We ran HSE on GaAl₃Ag₄Te₈ (P1) and found that its alloy formation enthalpy from the P21/c parent compounds AgGaTe₂ and AgAlTe₂ is 0.505 meV per atom.